Computed values

When oxygen interstitial (O_i) in a-InGaZnO$_4$ quenched at a rate of 270 K/ps (at a site where it rests at charge 0 as a peroxide ion, with O bonded to Ga at 2.10 Å, In at 2.19 Å, Ga at 2.28 Å, and O bonded to In at 2.22 Å, In at 2.24 Å) is calculated with HSE06 (relaxed in HSE06) (remark: a learned potential made the glass; not checked against measurements, and a related check on crystals missed; one site in one model; includes a lasting rearrangement of the glass), the (1−/0) acceptor level below the conduction band is 1.00 eV, the (2−/1−) double acceptor level below the conduction band is 1.36 eV, the (2−/0) transition level above the valence band is 1.48 eV, the (1−/0) acceptor level above the valence band is 1.66 eV and the (2−/1−) double acceptor level above the valence band is 1.30 eV.

We ran HSE06 (relaxed in HSE06) on H at an interstitial site in amorphous In-Ga-Zn oxide (In:Ga:Zn = 1:4:1 at. ratio) (N = 174 atoms, sample 5) (remark: a learned potential made the glass; not checked against measurements; the RPA puts such levels lower in energy) and found that its conduction band minimum minus the (+1/-1) transition level from the lowest formation energy over sites in each charge state (only the hydride included for -1) is -0.62 eV and its depth of the thermodynamic transition level ε(+1/-1) below the CBM, using the most stable site for each charge is -0.49 eV.